Task: estimate the r²SCAN+U result for ordered AmZr0.5Ti0.5O3 (No. 87).
Answer: 400–700 nm absorption cross section per volume of a sphere in water in the small-particle limit 8.1 μm²/μm³ and 700–1350 nm absorption cross section per volume of a sphere in water in the small-particle limit 11 μm²/μm³

Task: estimate the r²SCAN+rVV10 result for Ba7Sb3O2 (I4/mmm).
Answer: 400–700 nm absorption cross section per volume of a sphere in water in the small-particle limit 9.9 μm²/μm³ and 700–1350 nm absorption cross section per volume of a sphere in water in the small-particle limit 4.8 μm²/μm³

Task: estimate the r²SCAN+rVV10 result for AgBi2S3Te (No. 166).
Answer: 400–700 nm absorption cross section per volume of a sphere in water in the small-particle limit 6.2 μm²/μm³ and 700–1350 nm absorption cross section per volume of a sphere in water in the small-particle limit 3.7 μm²/μm³

Task: estimate the r2SCAN result for Zr5ZnSi3 (P63/mcm).
Answer: 400–700 nm absorption cross section per volume of a sphere in water in the small-particle limit 14 μm²/μm³ and 700–1350 nm absorption cross section per volume of a sphere in water in the small-particle limit 5.8 μm²/μm³

Task: estimate the r2SCAN result for ScMg4 (I4/mmm).
Answer: 400–700 nm absorption cross section per volume of a sphere in water in the small-particle limit 11 μm²/μm³ and 700–1350 nm absorption cross section per volume of a sphere in water in the small-particle limit 3.5 μm²/μm³

Task: estimate the r2SCAN result for Ag4Ba2Ga3Ge (No. 115).
Answer: 400–700 nm absorption cross section per volume of a sphere in water in the small-particle limit 28 μm²/μm³ and 700–1350 nm absorption cross section per volume of a sphere in water in the small-particle limit 4.6 μm²/μm³

Task: estimate the r2SCAN result for B6Sc2Ta (No. 191).
Answer: 400–700 nm absorption cross section per volume of a sphere in water in the small-particle limit 13 μm²/μm³ and 700–1350 nm absorption cross section per volume of a sphere in water in the small-particle limit 7.6 μm²/μm³

Task: estimate the r2SCAN result for La3Rh2Zn (No. 123).
Answer: 400–700 nm absorption cross section per volume of a sphere in water in the small-particle limit 16 μm²/μm³ and 700–1350 nm absorption cross section per volume of a sphere in water in the small-particle limit 5.1 μm²/μm³